DFT results

formula  space group  system  theory  remark  result
low-density a-InGaZnO$_{4}$ model with ρ = 5.24 g·cm⁻³  -  Zn atom (bonded to 4 O; 2.16 Å from the defect) at an O vacancy holding one H (charge +1; as H on metal; the missing O was bonded to 2 In and 2 Zn; nearest metals In at 2.0 Å, Zn at 2.2 Å, In at 2.2 Å, Zn at 2.3 Å and Ga at 3.4 Å)  HSE06 on r2SCAN geometries  such values missed their lab check; a learned potential made the glass  ⁶⁷Zn C_Q 39.5 MHz
gaseous AlMe(nPr)  -  name: methyl(propyl)aluminium  ωB97M-V//ωB97X-D3(BJ)  -  Al 3p contribution to the orbital occupied by the extra electron at the optimized anion geometry 37 %; Al 3s contribution to the orbital occupied by the extra electron at the optimized anion geometry 33 %; C 2p contribution to the orbital occupied by the extra electron at the optimized anion geometry 11 %; H 1s contribution to the orbital occupied by the extra electron at the optimized anion geometry 6 %; C 2s contribution to the orbital occupied by the extra electron at the optimized anion geometry 4 %; share of the attached electron's orbital in the relaxed anion not accounted for by the isolated atoms' occupied shells 9 %
amorphous InGaZnO_x (In/Ga/Zn molar ratio 5/1/6)  -  O atom (bonded to 2 In, 1 Ga and 1 Zn at 1.84 to 2.27 Å), quenched structure 3, no defects  r2SCAN with semicore states  such values missed their lab check; a learned potential made the glass  electric quadrupole coupling constant C_Q of the O-17 nucleus 2.53 MHz
gaseous diiodosilane (SiH2I2)  -  I atom (bonded to Si; one of 2 alike), isolated gas-phase molecule  r2SCAN on r2SCAN+rVV10 geometries  -  Bader effective charge of iodine in the ground state -0.56 e; QTAIM charge of I in the presence of the core hole, including the hole's charge 0.14 e
gaseous SnHBr  -  name: bromohydridotin  ωB97M-V//ωB97X-D3(BJ)  -  Sn 5p contribution to the hole orbital after ionisation without geometry relaxation 33 %; Br 4p contribution to the hole orbital after ionisation without geometry relaxation 27 %; H 1s contribution to the hole orbital after ionisation without geometry relaxation 19 %; Sn 5s contribution to the hole orbital after ionisation without geometry relaxation 19 %; RMS radius of the vertically ionized orbital 2.0 angstrom
pair of neutral Ga and Zr atoms in vacuum  -  collision: head-on, energy: CM frame, electronic state: lowest found  scalar-relativistic r2SCAN  not checked against measurements; r2SCAN's free Zr atom has a configuration that isn't the lowest in CCSD(T)  turning-point distance for a collision energy of 1 eV 1.982 angstrom; turning-point distance for a collision energy of 3 eV 1.847 angstrom; turning-point distance for a collision energy of 10 eV 1.618 angstrom; turning-point distance for a collision energy of 30 eV 1.363 angstrom; turning-point distance for a collision energy of 100 eV 1.078 angstrom
cubic V  Im$\bar{3}$m  O bound to a monovacancy, exposed to H$_{2}$O and H$_{2}$ at 1 bar each, equilibrium vacancy population, compound formation suppressed  r2SCAN+rVV10 on rescaled r2SCAN geometries  not checked against measurements; run without spin, though r2SCAN would give the crystal moments; beyond the dilute limit, so only a formal value  log₁₀ c$_{eq}$ (dissolved O atoms per host atom, T = 100 °C) 2.6; log₁₀ c$_{eq}$ (dissolved O atoms per host atom, T = 400 °C) 0.8; log₁₀ c$_{eq}$ (dissolved O atoms per host atom, T = 800 °C) 0.1
gaseous CH3CCH  -  10 Pa in N$_{2}$ diluent (100 Pa)  unimolecular rate theory on PBE0-D3(BJ)  the same calculation in ωB97M-V missed its lab check on main-group rates; faster routes may be missing  upper-limit log10 k$_{tot}$ (k$_{tot}$ in s⁻¹), single-step unimolecular dissociation, all channels, 100 °C -33.9; upper-limit log10 k$_{tot}$ (k$_{tot}$ in s⁻¹), single-step unimolecular dissociation, all channels, 200 °C -23.4; upper-limit log10 k$_{tot}$ (k$_{tot}$ in s⁻¹), single-step unimolecular dissociation, all channels, 300 °C -16.6; upper-limit log10 k$_{tot}$ (k$_{tot}$ in s⁻¹), single-step unimolecular dissociation, all channels, 400 °C -11.9
the aqueous conversion of [ZrCl(H2O)7]³⁺ (dodecahedral, singlet) to [ZrCl(H2O)6]³⁺ (capped trigonal prismatic, singlet)  -  balanced by liquid water  PBE0-D3(BJ)/SMD//B3LYP-D4 with no outer waters  not checked against measurements  ΔG° at 25 °C 7.3 kJ mol⁻¹
clean RuAl(110) slab  -  surface Ru atom (bonded to 6 Al and 4 Ru, and to C of the adsorbate; 0.1 Å above the adsorbate-free surface's top heavy atom; one of 2 alike) beside reacted Mo(CO)6 (split into C5MoO5 (on Al and Ru) and CO (on Al and Ru)), coverage 1.00 × 10¹⁴ cm⁻²  PBEsol ΔSCF on r2SCAN+rVV10 geometries  its lab check passed, but had no case like this; its calibration, in a metal, may not carry over; other products may be lower  Ru 3d5/2 core-electron binding energy (CEBE) from E$_{F}$ on a scale anchored to one measured line 278.72 eV
amorphous Si$_{3}$N$_{4}$ slab terminated by NH$_{2}$ (4.3 nm⁻²) and NH (4.3 nm⁻²)  -  Si atom (bonded to H and 3 Cl, and to N of the surface) of intact adsorbed SiHCl3, coverage 0.86 × 10¹⁴ cm⁻²  r2SCAN ΔSCF on r2SCAN+rVV10 geometries  not checked against measurements; one small patch, and a learned potential made the glass; the surface is metastable, as it has a lower form  E$_{B}$(Si 2p3/2) − E$_{B}$(Si 2p3/2 of gaseous SiHCl$_{3}$, site bonded to H and 3 Cl) -2.68 eV; initial-state part of the Si 2p3/2 shift (relative to Si bonded to H and 3 Cl in gaseous SiHCl3) -1.27 eV; final-state (screening) part of the Si 2p3/2 shift (relative to Si bonded to H and 3 Cl in gaseous SiHCl3) -1.41 eV
low quartz (SiO$_{2}$)  -  C at the O position neighboring Cu in an interstitial position, charge +1, spin 1, about C1 symmetry, nucleus: O with 2 Si at 1.61 to 1.62 Å, 2.7 Å from the atom with the most spin  DD-PBE0 on HSE06 geometries  the ground state is unsure  Fermi contact hyperfine coupling a$_{iso}$ of ¹⁷O -12.0 MHz; ¹⁷O anisotropic HFCC A$_{aniso}$ (A∥ = A$_{iso}$ + 2A_aniso) -2.28 MHz; quadrupolar coupling constant χ of oxygen-17 -5.19 MHz; net unpaired spin inside the atomic Voronoi polyhedron 0.032 electrons